First-principles data

| crystal | symmetry | case | theory | remark | result |
|---|---|---|---|---|---|
| V_Si near the SiO2/4H-SiC(1-100) interface | - | site coordinated to 4 C in the 4H-SiC layer, at a distance of 5.6 Å from interface 2 | HSE06 | one site in one model; the defect moves or rebonds away from this site; this method missed its lab check | isotropic C-13 hyperfine coupling of the atom with the most spin at charge state 0 62.3 MHz |
| P_Si substitution at a Si dangling-bond site with two N and one O neighbours, near the Si2N2O/Si(001) interface | - | 3.5 Å deep in a-Si2N2O, measured from interface 1 | HSE06 | one site in one model | total spin moment in charge state 0 0.00 μ_B; shortest bond length of the P atom, to O, charge state 0 1.616 Å; net atomic charge on the P atom from IAO population analysis, charge state 0 1.10 e |
| the transition state of the gas-phase oxidative addition TaHCp2 + CH4 → TaH2(CH3)Cp2 | - | singlet path | ωB97X-D3(BJ) | - | imaginary frequency magnitude 946 cm⁻¹; overall charge on the first reactant's atoms by Hirshfeld (stockholder) partitioning 0.08 e |
| a single Ru adatom at a close-packed step of V(110) | - | - | PBEsol | - | adatom energy at the step bottom relative to the terrace -0.788 eV |
| shorted capacitor of tetragonal (P4mm) BaTiO3 (001) on SrO-ended SrRuO3(001) and under SrO-ended SrVO3(001) | - | 17 cation planes thick, ending in TiO2, cubic perovskite SrRuO3 and cubic perovskite SrVO3 strained to fit the film, abrupt single-domain model, polarized away from the top interface, reached by spontaneous reversal from the opposite polarity, planes counted from the interface that the polarization points away from | r²SCAN+rVV10 | not checked against measurements | mean net Bader charge on the cations of cation layer 7 2.29 e; mean net Bader charge on the cations of cation layer 8 1.56 e; mean net Bader charge on the cations of cation layer 9 2.29 e; mean net Bader charge on the cations of cation layer 10 1.56 e; mean net Bader charge on the cations of cation layer 11 2.29 e; mean net Bader charge on the cations of cation layer 12 1.56 e |
| a-InGaZnO4 model prepared by cooling at 3 K/ps | - | Zn atom (bonded to 4 O; 2.47 Å from the defect) at interstitial H (charge -1; as H on metal; nearest metals In at 1.8 Å, Zn at 2.5 Å, Ga at 2.9 Å, In at 3.1 Å and Ga at 3.1 Å) | HSE06 on r²SCAN geometries | such values missed their lab check; a learned potential made the glass; usually not the lowest form at this charge; includes a lasting rearrangement of the glass; the sign means little, as η is near 1 | electric quadrupole interaction constant C_Q(⁶⁷Zn) 24.1 MHz |
| zinc-blende AlP | F-43m | Fe on Al's site, neutral, 5 unpaired electrons, 1e20 defects/cm³ | r²SCAN + T-matrix and Boltzmann transport | this method missed its lab check; leaves out scattering by the defect's spin or reorientation | LTC at 300 K with a 20 nm boundary MFP 11.9 W m-1 K-1; LTC at 300 K with a 100 nm boundary MFP 24.9 W m-1 K-1; LTC at 300 K with a 1000 nm boundary MFP 44.3 W m-1 K-1 |
| OH-terminated bixbyite Y2O3(111) with a bridging OH density of 3.1 nm⁻² | - | C atom (in C2H6Al; bonded to 3 H and Al; C-Al 1.97 Å) of the adsorbed product of the step O-H* + AlMe3 → O-AlMe2* + CH4, θ = 0.52 nm⁻² | HSE06 ΔSCF on r²SCAN+rVV10 geometries | not checked against measurements; the product may have lower forms | C 1s binding energy shift relative to C bonded to 3 H and Al in gas-phase trimethylaluminum -2.49 eV |
| 4-atom nickel cluster adsorbed on the α-cristobalite SiO2(101) surface bearing 2.4 trimethylsiloxy and 2.4 OH groups per nm² | - | adsorbed without reacting with the surface | HSE06+D3(BJ)//r²SCAN+rVV10 | the same calculation in r2SCAN+rVV10 missed its lab check; may include a change of the surface itself; an atom lies within the surface; rests on an intact structure that is metastable against reacting with the surface; the flat form isn't level | heaped or upright minus flat-lying energy difference -0.63 eV |
| p(2×2) asymmetric-dimer reconstruction of clean Ge(100) | - | C atom (in C5H5Mg; bonded to H, 2 C and Mg; one of 5 alike) of the adsorbed product of the step MgCp2 → Mg(C5H5)* + C5H5*, θ = 0.78 nm⁻² | HSE06 ΔSCF on r²SCAN+rVV10 geometries | its lab check passed, but had no case like this; the product may have lower forms | binding energy E_b of the carbon 1s level with respect to the vacuum level of the surface without adsorbates (calibrated to one measured line) 288.99 eV |
| gaseous PhCOOH | - | name: benzoic acid | G0W0@ωB97X-D3(BJ)//ωB97X-D3(BJ) | - | ionisation energy of occupied level 13, counted from the highest, degenerate levels grouped 17.0 eV; ionisation energy of occupied level 14, counted from the highest, degenerate levels grouped 17.9 eV; ionisation energy of occupied level 15, counted from the highest, degenerate levels grouped 19.5 eV |
| cubic scandium oxide | - | fluorine incorporated on the oxygen sublattice complexed with nitrogen incorporated on the oxygen sublattice (F(O)–N(O)), charge 0, C1 symmetry, local vibrational mode: the only one, mainly a stretch of Sc-N | r2SCAN | its lab check passed, but had no case like this; may lie within the host's longitudinal optical band | mode frequency (harmonic) 736 cm⁻¹; harmonic LVM frequency (defect nitrogen as ¹⁵N instead of ¹⁴N) 723 cm⁻¹ |